DFT results

At the PET-OMat-S (machine-learned potential) level, Ba8Mg (I4/mmm) (remark: without LO-TO splitting) shows a highest phonon wavenumber at q = 0 (without LO–TO splitting) of 120 cm⁻¹. According to N12, HfMoO4(110) surface (I4_1/amd) (5.3 Å thick film) has a magnetization M of 0.33 Bohr magnetons per atom.